Computed values

Cs2Ge2O3Se2 (P-43m); hybrid DFT (HSE06); calculated least direct gap: 3.53 eV; calculated band gap with spin-orbit coupling: 3.45 eV; density: 3.43 g/cm³; energy above competing phases: -14 meV/atom
MgHgSb4 (F222); hybrid DFT (HSE06); calculated least direct gap: 0.70 eV